Computed values

YCrTeO6 in P-31c by r²SCAN+U => root-mean-square displacement of oxygen along the c axis at 298 K 0.079 Å, rms displacement of O perpendicular to c at 298 K 0.074 Å
Sr₃Ga₂P₄ in C2/c by DFT-r2SCAN => rms vibrational amplitude of P in the a direction at 298 K 0.091 Å, rms displacement u_rms of P along [010] at T = 298 K 0.084 Å, root-mean-square displacement of phosphorus along the c axis at 298 K 0.101 Å